formula & case & functional & remark & activation energy of the vacancy hop relative to that of Cu itself (difference in barriers minus vacancy binding) [eV] \\
\hline
La_Cu substitutional defect in amorphous Cu50Ta50 & site-averaged & RPBE on r²SCAN geometries & the same calculation in r2SCAN missed its lab check; a learned potential made the glass; some hops differ from the host atom's; only 1 site gave a value; sites were chosen for an easy hop of the host's atom & -0.74 \\